DFT results

Mn3SO6 (R-3) was studied in DFT (PBE) (remark: not the ground state), where its density equals 4.483 g/cm3, its average nearest-neighbor distance equals 1.837 angstrom, its cell length a equals 8.543 angstrom, its c-axis lattice parameter equals 10.30 angstrom and its average distance from the S site to its 6 nearest neighbors equals 1.715 angstrom.

Within DFT (PBEsol), Li₂NbAsO₆ (R3) (remark: doubtful) is found to have a mh* (harmonic average over directions) of 2.744 mₑ.

face-centered cubic elemental erbium (+0.8% uniaxial strain along [001]) was studied in r²SCAN+D4, where its calculated energy band gap equals 0.00 eV. Experiment gives unstrained Er (P63/mmc) a band gap of 0 eV (a metal, no gap).

Within DFT (PBEsol), CdHgZn₂S₄ (Cm) is found to have a smallest first-neighbour distance of mercury of 2.509 angstrom and a longest Hg–neighbour distance in the first coordination sphere of 2.517 angstrom.